| Compound | Symmetry | Theory | Remark | Result |
|---|---|---|---|---|
| orthorhombic FeMn2Ni | Pmm2 | RPA@r2SCAN | doubtful: it includes the strain energy of another functional's geometry | energy of mixing ΔE_mix (reference states: MnFe and MnNi, both in space group Pmmn) 1.980 meV atom⁻¹ |
| Mn4FeNi3 | Fmm2 | GGA-PBEsol | doubtful | energy of mixing ΔE_mix (reference states: MnFe and MnNi, both in space group Pmmn) 13.17 meV atom⁻¹; Poisson's ratio (Hill) 0.190; isotropic aggregate VP 6.042 km/s; polycrystalline shear wave velocity 3.738 km/s; Debye temperature (elastic) 564.9 K |